First-principles data

We ran r²SCAN on rhombohedral Ba₃NiO₄ (space group R3̄c) and found that its elongation of the equilibrium shape is 1, its flatness of the equilibrium shape is 1.18, its share of the equilibrium shape on its main form of face is 51 %, its mean surface energy of the equilibrium shape is 0.67 J/m², its formation energy of a 5 nm particle is -2.273 eV per atom and its sphericity of the equilibrium shape is 0.95. When perovskite GdScO₃ is calculated with r2SCAN+rVV10, the elongation of the equilibrium shape is 1.06, the flatness of the equilibrium shape is 1.02, the mean surface energy of the equilibrium shape is 1.592 J/m² and the formation energy of a 5 nm particle is -3.719 eV per atom.